hydroxylated m-ZrO$_{2}$($\bar{1}$11) at a bridging OH coverage of 4.5 nm⁻², surface Zr atom (bonded to 6 O, and to Cl of the adsorbate; 1.6 Å below the adsorbate-free surface's top heavy atom; one of 2 alike) beside the adsorbed product of the step O-H* + TiCl4 → O-TiCl3* + HCl, adsorbate coverage of 0.75 per nm²
functional: r²SCAN on r²SCAN+rVV10 geometries
remark: the product may have lower forms
ground-state QTAIM charge of Zr: 2.63 e
Bader charge of Zr with the core hole (hole charge included): 2.68 e
max–min spread in initial-state Zr 3d5/2 chemical shifts among like atoms: 0.18 eV